Computed values

* gas-phase dissociation MoO(OEt) → Mo(OEt) + O: r²SCAN-D4//ωB97X-D3(BJ) (remark: not checked against measurements) bond dissociation energy (BDE) at 0 K 6.79 eV